Computed values

niobium manganese boride NbMnB2 (#62) | r²SCAN | mean Bader atomic volume of niobium: 12.0 Å3 | mean Bader atomic volume of manganese: 9.8 Å3 | mean Bader atomic volume of boron: 8.8 Å3
CmPSe4 (P-1) | r2SCAN+rVV10 | Bader basin volume averaged over Cm sites: 20.6 Å3 | mean Bader atomic volume of phosphorus: 14.6 Å3 | mean Bader atomic volume of selenium: 32.5 Å3
Ba2Mn2Sb2O (#194) | r2SCAN+rVV10 | mean Bader atomic volume of barium: 27.3 Å3 | mean Bader atomic volume of manganese: 16.3 Å3 | mean Bader atomic volume of antimony: 44.1 Å3 | mean Bader atomic volume of oxygen: 14.3 Å3
rubidium niobium iodide Rb2NbI6 (#12) | r2SCAN+rVV10 | mean Bader atomic volume of rubidium: 30.6 Å3 | mean Bader atomic volume of niobium: 15.1 Å3 | mean Bader atomic volume of iodine: 48.1 Å3
sodium nickel manganese sulfide Na3NiMn3S8 (#166) | r²SCAN | mean Bader atomic volume of sodium: 9.2 Å3 | mean Bader atomic volume of nickel: 9.8 Å3 | mean Bader atomic volume of manganese: 9.6 Å3 | mean Bader atomic volume of sulfur: 26.7 Å3
EuAuIn (Pnma) | r²SCAN | mean Bader atomic volume of europium: 21.1 Å3 | mean Bader atomic volume of gold: 30.1 Å3 | mean Bader atomic volume of indium: 24.0 Å3
C8H10MnN12 (#2) | r2SCAN+rVV10 | mean Bader atomic volume of manganese: 10.3 Å3 | mean Bader atomic volume of carbon: 8.5 Å3 | mean Bader atomic volume of nitrogen: 14.4 Å3 | mean Bader atomic volume of hydrogen: 5.0 Å3
C13H12N4O (#4) | r2SCAN+rVV10 | mean Bader atomic volume of carbon: 9.6 Å3 | mean Bader atomic volume of hydrogen: 6.4 Å3 | mean Bader atomic volume of oxygen: 14.5 Å3 | mean Bader atomic volume of nitrogen: 14.6 Å3
ZnPdP2O7 (#74) | r²SCAN | mean Bader atomic volume of zinc: 9.4 Å3 | mean Bader atomic volume of palladium: 15.2 Å3 | mean Bader atomic volume of phosphorus: 2.7 Å3 | mean Bader atomic volume of oxygen: 13.0 Å3
ScTiCu4Ga2 (P4/mmm) | r²SCAN | mean Bader atomic volume of scandium: 10.3 Å3 | mean Bader atomic volume of titanium: 10.2 Å3 | mean Bader atomic volume of copper: 14.7 Å3 | mean Bader atomic volume of gallium: 15.5 Å3
Ta2Be3Al intermetallic (#194) | r²SCAN | mean Bader atomic volume of tantalum: 17.8 Å3 | mean Bader atomic volume of beryllium: 7.5 Å3 | mean Bader atomic volume of aluminum: 16.8 Å3
La2CoPN (#11) | r²SCAN | mean Bader atomic volume of lanthanum: 21.6 Å3 | mean Bader atomic volume of cobalt: 14.1 Å3 | mean Bader atomic volume of phosphorus: 26.2 Å3 | mean Bader atomic volume of nitrogen: 14.6 Å3
RhCuZn2 intermetallic (#123) | r²SCAN | mean Bader atomic volume of rhodium: 16.6 Å3 | mean Bader atomic volume of copper: 12.1 Å3 | mean Bader atomic volume of zinc: 11.4 Å3
potassium lithium cadmium fluoride K2LiCdF6 (#225) | r²SCAN | mean Bader atomic volume of potassium: 18.5 Å3 | mean Bader atomic volume of lithium: 2.9 Å3 | mean Bader atomic volume of cadmium: 12.2 Å3 | mean Bader atomic volume of fluorine: 14.6 Å3
gadolinium nickel copper silicide GdNiCuSi2 (#119) | r²SCAN | mean Bader atomic volume of gadolinium: 16.4 Å3 | mean Bader atomic volume of nickel: 14.1 Å3 | mean Bader atomic volume of copper: 13.6 Å3 | mean Bader atomic volume of silicon: 16.4 Å3
TlSbSe2 (#11) | r2SCAN+rVV10 | mean Bader atomic volume of thallium: 28.4 Å3 | mean Bader atomic volume of antimony: 23.6 Å3 | mean Bader atomic volume of selenium: 30.1 Å3